First-principles data

1. LaRuSn (C2/m): BEEF-vdW electronic DOS in a window of about ±0.2 eV centered on the Fermi energy 0.456 states/eV per atom
2. (11-20) Y2C electride surface, 10.7 Å thick: r2SCAN meta-GGA electronic DOS in a window of about ±0.2 eV centered on the Fermi energy 0.818 states/eV per atom
3. (110) Y5NiSe4 surface (I4/m), 12.6 Å thick: DFT (PBEsol) electronic DOS in a window of about ±0.2 eV centered on the Fermi energy 0.739 states/eV per atom
4. (110) ZrNb2Mo surface (P4/mmm), 6.8 Å thick: DFT (PBEsol) electronic DOS in a window of about ±0.2 eV centered on the Fermi energy 1.314 states/eV per atom
5. (010) NbW4Mo2 surface (Fmm2), 8.9 Å thick: r2SCAN meta-GGA electronic DOS in a window of about ±0.2 eV centered on the Fermi energy 0.725 states/eV per atom
6. (10-10) Au2Ag7 surface (P-62m), 6.9 Å thick: HSE06 hybrid DFT (remark: doubtful) electronic DOS in a window of about ±0.2 eV centered on the Fermi energy 0.275 states/eV per atom
7. GdAu2Si2 (I4/mmm): HSE06 hybrid DFT electronic DOS in a window of about ±0.2 eV centered on the Fermi energy 0.200 states/eV per atom, electron spin polarization in an energy window around EF -0.87 %, maximum local spin moment 7.106 Bohr magnetons
8. HfTa2Al2, (100) film, about 11 Å thick (on the ordered crystal's own axes), with Ga for the outermost Al: HSE06 hybrid DFT electronic DOS in a window of about ±0.2 eV centered on the Fermi energy 0.611 states/eV per atom
9. NbBSe (R-3m), nanosheet, 1L: MS-PBEl electronic DOS in a window of about ±0.2 eV centered on the Fermi energy 0.221 states/eV per atom
10. (001) MgIrO4 surface (P21/c), 7.5 Å thick: SG4 electronic DOS in a window of about ±0.2 eV centered on the Fermi energy 0.738 states/eV per atom
11. (100) ZrTaC2 surface (P4/nmm), 9.6 Å thick: r2SCAN+SOC (remark: doubtful) electronic DOS in a window of about ±0.2 eV centered on the Fermi energy 0.387 states/eV per atom
12. Pt7Pd2 (P-31m): DFT-LDA electronic DOS in a window of about ±0.2 eV centered on the Fermi energy 1.896 states/eV per atom
13. (100) HfTaNb surface (I4mm), 8.4 Å thick: WC electronic DOS in a window of about ±0.2 eV centered on the Fermi energy 1.230 states/eV per atom
14. Ni2AuZn, slab model of the (100) surface, thickness ≈ 8 Å, indices referred to the ordered cell, Pt substituted for the outermost Au: DFT (PBEsol) (remark: doubtful) electronic DOS in a window of about ±0.2 eV centered on the Fermi energy 1.163 states/eV per atom, maximum local spin moment 0.219 Bohr magnetons
15. TiNb2Ga2 (P4/mbm), (100) surface, 13.6 Å film: r2SCAN meta-GGA electronic DOS in a window of about ±0.2 eV centered on the Fermi energy 0.890 states/eV per atom
16. (110) Hf2VC3 surface (I4/mmm), 6.7 Å thick: DFT (PBEsol) electronic DOS in a window of about ±0.2 eV centered on the Fermi energy 0.327 states/eV per atom